DFT results

We ran r2SCAN+U on double perovskite La2NiRuO6 and found that its magnetization M is 0.0 μB per atom.
When Y2Pt2S7 in Fd-3m is calculated with r²SCAN, the mean Bader atomic volume of yttrium is 14.3 Å3, the mean Bader atomic volume of platinum is 16.5 Å3 and the mean Bader atomic volume of sulfur is 23.4 Å3.
When Cs2AgCl3 in Pnma is calculated with r2SCAN+rVV10, the cesium 5p occupation number per atom is 6.0, the occupied Cs 5p band center relative to the valence band maximum is -6.72 eV, the silver 4d occupation number per atom is 9.9, the occupied Ag 4d band center relative to the valence band maximum is -1.64 eV, the chlorine 3p occupation number per atom is 5.7 and the occupied Cl 3p band center relative to the valence band maximum is -1.71 eV.
When Rb2AcF6 in Immm is calculated with r²SCAN, the ωp is 0.39 eV, the r.m.s. Fermi speed is 0.36 ×10⁵ m/s, the electrical resistivity times electron MFP is 127 ×10⁻¹⁶ Ω m², the min. plasma freq. is 0.30 eV, the ħω_p (max) is 0.47 eV and the ρ0λ along the best axis is 88.9 ×10⁻¹⁶ Ω m².
When K2UO2Br4 in C2/m is calculated with r2SCAN+rVV10, the electron DOS mass mde is 39 m_e, the electron effective density of states (Nc) at room temperature is 6e+21 cm⁻³, the splitting between the lowest and second-lowest conduction bands is 0.02 eV, the hole eff. mass is 2.3 m_e, the hole DOS effective mass is 13 m_e and the NV (300 K) is 1.1e+21 cm⁻³.
We ran r²SCAN on NbB5O10 in P2_1/c and found that its principal EFG component Vzz at the Nb site is 1.53 ×10²¹ V/m², its niobium electric field gradient (EFG) asymmetry parameter is 0.51, its magnitude of the Nb quadrupole coupling constant is 11.8 MHz and its max. NQR freq. (Nb) is 1.93 MHz.
We ran r²SCAN on YPtAl3 in I4mm and found that its optical reflectivity R at 450 nm is 53 %, its optical reflectivity R at 550 nm is 56 %, its optical reflectivity R at 633 nm is 57 % and its optical reflectivity R at 650 nm is 57 %.
When C8H12N2O6 in P2_1 is calculated with r2SCAN+rVV10, the carbon 2p occupation number per atom is 2.5, the occupied C 2p band center relative to the valence band maximum is -5.36 eV, the hydrogen 1s occupation number per atom is 0.6, the occupied H 1s band center relative to the valence band maximum is -6.23 eV, the oxygen 2p occupation number per atom is 4.7 and the occupied O 2p band center relative to the valence band maximum is -3.45 eV.